Task: estimate the SevenNet-l3i5 (machine-learned potential) result for Ag4PdCoSn2 (Pm) (remark: without LO-TO splitting).
Answer: top zone-centre optical mode 165 cm⁻¹

Q: What does MACE-MPA-0 (machine-learned potential) give for Al2NP (R3m) (+3% biaxial strain in the (0001) plane) (remark: without LO-TO splitting)?
A: The top zone-centre optical mode is 644 cm⁻¹.